With RPBE on r²SCAN+rVV10 geometries, we obtain for Sc/1H-MoSe$_2$ free-standing monolayer with a four-Se vacancy cluster made of two adjacent empty columns (one Sc atom) (remark: not checked against measurements; a trap on the path costs more to leave; assumes that the spin changes freely; leaving the opening costs more) a barrier to cross the sheet from its landing position of 1.03 eV.

With rev-vdW-DF2 on r²SCAN+rVV10 geometries, we obtain for one H atom on free-standing monolayer h-BN, 21.8° tilt grain boundary (pentagons and heptagons, B–B bonds) (relaxed defect asymmetric between its two sides, one designated the upper) (remark: r2SCAN+rVV10 missed the one such barrier measured; the atom probably desorbs more easily than it passes; partly strain, at r2SCAN+rVV10's lattice constant) an activation energy for crossing the sheet downward from its landing site of 1.60 eV and an activation energy for crossing the sheet upward from its landing site of 1.17 eV.

With RPBE on r²SCAN+rVV10 geometries, we obtain for a single Cr adatom on suspended single-layer 1H-MoS$_2$ containing one S vacancy in its upper face, at 6% biaxial tension (remark: not checked against measurements; from below, a trap on the path costs more to leave) a top-to-bottom penetration barrier (E$_b$) from the as-landed adsorbed state of 1.01 eV and a through-layer migration barrier for an atom landing on the lower face, relative to its landing site of 0.33 eV.

With HSE06+rVV10 on r²SCAN+rVV10 geometries, we obtain for lone cadmium atom on a free-standing one-layer 1T-ZrS$_2$ membrane with one missing S atom in the top face (remark: not checked against measurements; assumes that the spin changes freely) a top-to-bottom penetration barrier (E$_b$) from the as-landed adsorbed state of 3.13 eV and a through-layer migration barrier for an atom landing on the lower face, relative to its landing site of 2.18 eV.

Calculations on one F atom on free-standing monolayer h-BN, 21.8° tilt grain boundary (pentagons and heptagons, N–N bonds) (relaxed defect asymmetric between its two sides, one designated the upper) with r²SCAN+rVV10 (remark: r2SCAN+rVV10 missed the one such barrier measured; bonds of the sheet break open; the atom probably desorbs more easily than it passes) yield an activation energy for crossing the sheet downward from its landing site of 4.04 eV and an activation energy for crossing the sheet upward from its landing site of 4.26 eV.

With r²SCAN+rVV10, we obtain for one Cl atom on free-standing monolayer h-BN with a six-atom hole (one ring) (remark: r2SCAN+rVV10 missed the one such barrier measured; the atom falls into the opening, which then holds it; leaving the opening costs more) an E$_a$ for sheet penetration from the landing site of 0.00 eV.

Calculations on one Br atom on free-standing pristine graphene with HSE06-D3(BJ) on r²SCAN+rVV10 geometries (remark: r2SCAN+rVV10 missed the one such barrier measured; bonds of the sheet break open; the atom probably desorbs more easily than it passes; partly strain, at r2SCAN+rVV10's lattice constant) yield an E$_a$ for sheet penetration from the landing site of 15.41 eV.

Calculations on lone Ga adatom on a suspended 1H-MoS$_2$ sheet, one layer thick, where the three S columns around one ring are vacant with r²SCAN+rVV10 (remark: not checked against measurements; leaving the opening costs more) yield a barrier to cross the sheet from its landing position of 0.91 eV and a through-plane migration barrier across the sheet from the deepest site of 0.92 eV.